Q: What does ωB97M-V//r2SCAN+rVV10 give for the reaction Ru(chd)(CO)3 → Ru(chd)(CO)2* + CO (Ru(chd)(CO)3 = tricarbonyl(1,3-cyclohexadiene)ruthenium) at a full inhibitor layer of bis(dimethylamino)dimethylsilane (bound by SiMe2(NMe2)2 + H* → SiC4H12N* + C2H7N; 2.1 per nm²) on amorphous SiO$_2$ with 4.1 OH/nm² (1.45 nm² periodic slab model) (remark: not checked against measurements; one patch of a glass that a learned potential made; the slab has a lower form)?
A: The transition-state energy referenced to the reactants at infinite separation is 1.13 eV, the reaction barrier from the adsorbed state is 1.94 eV, the transition-state destabilization by the inhibitor (positive if raised), inhibited minus uninhibited surface at their respective best sites is 0.54 eV, the reaction energy to the adsorbed products, relative to the separated reactants is 0.75 eV and the reaction energy from the separated reactants to the separated products is 0.82 eV.

Q: What does r2SCAN+rVV10 give for the reaction MoF6 → MoF5* + F* at a full inhibitor layer of acetic acid (bound by AcOH + NH2* → C2H3O2* + NH3; 4.3 per nm²), less one molecule per cell, on amorphous Si3N4 with 4.3 NH2 and 4.3 NH per nm² (1.16 nm² cell) (remark: not checked against measurements; its edge-sharing tetrahedra may be unusually reactive; one patch of a glass that a learned potential made; the slab has a lower form)?
A: The transition-state energy referenced to the reactants at infinite separation is -0.40 eV, the reaction barrier from the adsorbed state is 0.50 eV, the transition-state destabilization by the inhibitor (positive if raised), inhibited minus uninhibited surface at their respective best sites is 0.24 eV and the reaction energy to the adsorbed products, relative to the separated reactants is -1.31 eV.

Task: estimate the rev-vdW-DF2//r2SCAN+rVV10 result for the reaction Hf(NMe2)4 → C8H23HfN4* + H* (by C-H scission; Hf(NMe2)4 = tetrakis(dimethylamido)hafnium) at a full inhibitor layer of pyridine (bound by pyridine → pyridine*; 2.5 per nm²), less one molecule per cell, on pristine Ru(0001) (1.57 nm² periodic slab model) (remark: not checked against measurements; other bonds change too; the inhibitors move aside, over an unknown barrier).
Answer: transition-state energy referenced to the reactants at infinite separation -0.70 eV, reaction barrier from the adsorbed state 0.30 eV, transition-state destabilization by the inhibitor (positive if raised), inhibited minus uninhibited surface at their respective best sites 2.13 eV and reaction energy to the adsorbed products, relative to the separated reactants -1.16 eV

Q: What does r2SCAN+rVV10 give for the reaction MoCl5 → MoCl4* + Cl* at a full inhibitor layer of benzotriazole (bound by benzotriazole → C6H5N3*; 2.0 per nm²), less one molecule per cell, on pristine W(110) (1.48 nm² periodic slab model) (remark: not checked against measurements)?
A: The transition-state energy referenced to the reactants at infinite separation is -6.47 eV, the reaction barrier from the adsorbed state is 0.30 eV, the transition-state destabilization by the inhibitor (positive if raised), inhibited minus uninhibited surface at their respective best sites is 0.29 eV and the reaction energy to the adsorbed products, relative to the separated reactants is -6.62 eV.

Task: estimate the r2SCAN+rVV10 result for the reaction CoCp2 → C10H9Co* + H* (by C-H scission; CoCp2 = bis(cyclopentadienyl)cobalt) at a full inhibitor layer of butanethiol (bound by BuSH → C4H9S* + ½ H2; 6.1 per nm²) on pristine Cu(111) (1.48 nm² periodic slab model) (remark: not checked against measurements; a structure isn't fully relaxed; a surface atom is drawn up, over an unknown barrier; from a constrained structure, not a true saddle; includes a rearrangement of the surface; the inhibitors move aside, over an unknown barrier).
Answer: transition-state energy referenced to the reactants at infinite separation 4.14 eV, reaction barrier from the adsorbed state 4.47 eV and transition-state destabilization by the inhibitor (positive if raised), inhibited minus uninhibited surface at their respective best sites 4.26 eV

Task: estimate the ωB97M-V//r2SCAN+rVV10 result for the reaction O-H* + Ru(tmm)(CO)3 → O-Ru(CO)3(tmm·H)* (Ru(tmm)(CO)3 = tricarbonyl(trimethylenemethane)ruthenium) at a full inhibitor layer of 3-hexyne (bound by hexyne + H* → C6H11*; 2.5 per nm²), less one molecule per cell, on amorphous HfO$_2$ with 6.7 OH/nm² (1.19 nm² periodic slab model) (remark: not checked against measurements; from a constrained structure, not a true saddle; one patch of a glass that a learned potential made; the true top may be higher).
Answer: transition-state energy referenced to the reactants at infinite separation 0.72 eV, reaction barrier from the adsorbed state 1.61 eV and transition-state destabilization by the inhibitor (positive if raised), inhibited minus uninhibited surface at their respective best sites 0.17 eV

Q: What does optB88-vdW//r2SCAN+rVV10 give for the reaction [C6H6N]* + Ru(EtCp)2 → EtCp* + [C6H6N]Ru(EtCp)* (Ru(EtCp)2 = bis(ethylcyclopentadienyl)ruthenium) at a full inhibitor layer of aniline (bound by aniline → C6H6N* + ½ H2; 4.5 per nm²), less one molecule per cell, on bare TiN(100) (1.78 nm² cell) (remark: not checked against measurements; a lower path may exist; from a constrained structure, not a true saddle)?
A: The transition-state energy referenced to the reactants at infinite separation is 3.99 eV.

Task: estimate the optB88-vdW//r2SCAN+rVV10 result for the reaction [C5H7O2]* + Mo(PhEt)2 → [C5H7O2]Mo(PhEt)* + PhEt (Mo(PhEt)2 = bis(ethylbenzene)molybdenum) at a full inhibitor layer of acetylacetone (enol) (bound by Hacac → C5H7O2* + ½ H2; 3.3 per nm²), less one molecule per cell, on pristine Mo(110) (1.54 nm² periodic slab model) (remark: not checked against measurements; from a constrained structure, not a true saddle).
Answer: transition-state energy referenced to the reactants at infinite separation 0.94 eV and reaction barrier from the adsorbed state 2.05 eV

Task: estimate the r2SCAN+rVV10 result for the reaction [C2H3O2]* + Ru(tmm)(CO)3 → [C2H3O2]Ru(tmm)(CO)2* + CO (Ru(tmm)(CO)3 = tricarbonyl(trimethylenemethane)ruthenium) at a full inhibitor layer of acetic acid (bound by AcOH + OH* → C2H3O2* + H2O; 4.5 per nm²), less one molecule per cell, on hydroxylated monoclinic ZrO$_2$ (-111) surface with a bridging OH density of 4.5 nm⁻² (1.33 nm² periodic slab model) (remark: not checked against measurements; an unconfirmed saddle).
Answer: transition-state energy referenced to the reactants at infinite separation 1.13 eV and reaction barrier from the adsorbed state 2.04 eV

Task: estimate the HSE06-D3(BJ)//r2SCAN+rVV10 result for the reaction O-H* + MoCl5 → O-MoCl4* + HCl at a full inhibitor layer of ethanol (bound by EtOH + OH* → C2H5O* + H2O; 5.4 per nm²) on amorphous Al$_2$O$_3$ with 7.2 OH/nm² (1.11 nm² periodic slab model) (remark: not checked against measurements; from a constrained structure, not a true saddle; one patch of a glass that a learned potential made; the slab has a lower form).
Answer: transition-state energy referenced to the reactants at infinite separation 1.05 eV, reaction barrier from the adsorbed state 2.04 eV and transition-state destabilization by the inhibitor (positive if raised), inhibited minus uninhibited surface at their respective best sites 2.50 eV

Task: estimate the PBE0-D3(BJ) on r2SCAN+rVV10 geometries result for the reaction Ta-O + H2O → Ta-OH + H-O of one molecule with one Ta-O bond in a-Ta$_2$O$_5$ (a single typical 2.07 Å bond between the attacked Ta (bound to 6 O) and the leaving O (bound to 3 Ta, angles to the bond 106° and 106°)) (remark: barely checked against measurements; a learned potential made the glass; other bonds change too; probably about 0.2 eV too low, to judge by coupled cluster on molecules; the search is unsure in glasses with a metal; the attacked bond doesn't fully break).
Answer: E(TS) − E(free molecule) − E(empty glass) 1.18 eV and activation energy relative to the molecule's lowest-energy state next to the bond 0.94 eV